Simulation summary

compound & space group & method & remark & formation enthalpy [eV per atom] & lab value \\
\hline
rock-salt CdS & Fm-3m & MACE-MPA-0+D3(BJ) (machine-learned potential) & - & -0.64 & CdS (greenockite, P63mc): formation enthalpy = -161.9 kJ/mol, or -0.839 eV/atom (298.15 K) \\
K$_{2}$TaNbO$_{6}$ & No. 5 & r2SCAN+rVV10 & doubtful: it includes the strain energy of another functional's geometry & -2.74 & - \\